According to HSEsol, B7As3Sb4 in R3, no. 146 ((0001) biaxial strain, ε = -3.6%) has a computed band gap of 1.1 eV.